compound  space group  system  lab value  functional  remark  result
monoclinic ZnCdMg2O4  No. 8  -  -  DFT-PBE  -  B0 110 GPa
ZrTa2C3  Immm  (001) surface, 4.8 Å film  -  DFT-PBE  -  DOS within ~0.2 eV of EF 0.608 states/eV per atom
Ge2Si  P3m1  (11-20) surface, 5.9 Å film, hydrogen-capped  -  DFT-r2SCAN  -  VBM depth below vacuum 4.82 eV
alpha-TeO2(101) slab  -  film thickness 8.1 Å  -  DFT-PBE  -  VBM depth below vacuum 6.02 eV
MgGeO3  Cm  Ga substituting for Ge (6-fold site), 16.7% Ga  -  DFT-PBEsol  doubtful  net spin magnetization integrated over the cell 0.999 Bohr magnetons; highest spin moment of any atom 0.245 Bohr magnetons
Bi2O2Te  I4/mmm  (101) surface, 11.3 Å film  -  DFT-PBEsol  -  nearest-neighbor distance averaged over all atoms 2.412 Å; extent of the slab's atomic coordinates along the surface normal 9.706 Å; smallest interatomic separation 2.170 Å
HfOS  P213  (001) surface, 8.4 Å film  -  PBE0@PBE  -  VBM depth below vacuum 6.14 eV
monoclinic Zn3Be2SeSTe3  No. 6  -  -  HSEsol  doubtful: it includes the strain energy of another functional's geometry  alloy formation enthalpy from the Cm parent compounds Be2Zn3Se2Te3 and Be2Zn3S2Te3 0.725 meV/atom
VCoSi  Pnma  (010) surface, 3.6 Å film  -  DFT-PBE  -  nearest-neighbor distance averaged over all atoms 2.249 Å; extent of the slab's atomic coordinates along the surface normal 2.370 Å; smallest interatomic separation 2.218 Å
monoclinic Sn2GeSi5  No. 6  neutral interstitial silicon, 32 atoms per supercell, pure elements as reference  -  PET-OMAD-S (machine-learned potential)  -  defect formation energy 2.44 eV
rhombohedral Ti2CdZnO6  No. 146  -  -  DFT-PBEsol  doubtful  conduction-band effective mass 2.75 m₀
monoclinic In10Ta3Hf9  No. 12  -  -  DFT-PBE  -  volume per atom 22.0 Å^3/atom
trigonal MoWSeTe3  No. 156  -  -  DFT-PBE  -  calculated widest band gap in the vicinity of the Fermi level 0.663 eV; calculated HOMO-LUMO energy gap ΔEHL 0.663 eV
SiGe  Amm2  (010) surface, 13.9 Å film, hydrogen-capped  Si0.5Ge0.5 (alloy, amorphous): optical gap = 1.45 eV (film, hydrogenated a-Si,Ge:H, about 50 at.% Ge, glow discharge, Tauc plot)  DFT-HSE06  -  calculated energy band gap 1.48 eV
BaCP2  R-3m  (10-10) surface, 4.5 Å film  -  DFT-PBEsol  -  EA 3.12 eV
trigonal MoSeTe  No. 164  free-standing 2D crystal, 3L  -  HSE06@PBE  doubtful  EA 3.36 eV